Compound & Symmetry & Functional & Density ρ [g/cm³] & Energy above the lowest-energy combination of other phases [meV per atom] \\
\hline
AgMnSbO4F2 & #14 & r2SCAN+U+rVV10 & 6.25 & 10 \\